We ran DD-RSH-CAM on C-site As (AsC) in 4H-SiC [#186] (Wyckoff 2b site, 4-fold coordinated by Si, mean neighbour distance 1.88 Å) (remark: this charge state isn't settled) and found that its d_NN(As–Si) at q = +1 is 2.19 Å, its As off-site displacement, q = +1 is 0.01 Å, its d_NN(As–Si) at q = 0 is 2.20 Å and its As off-site displacement, q = 0 is 0.02 Å.
When interstitial As in α-quartz SiO2 [P3221] is calculated with DD-RSH-CAM, the d_NN(As–Si) at q = -3 is 2.39 Å.